DFT results

monoclinic Pd3Fe5Pt2 (space group No. 10), with the lattice vectors of Mn2Fe5Pd3
functional: r²SCAN
magnetic moment per atom: 1.7 Bohr magnetons per atom

MnRh2WO8 (space group Cmmm), -1.2% biaxial strain in the (100) plane
functional: GGA-PBEsol
magnetic moment per atom: 0.2 Bohr magnetons per atom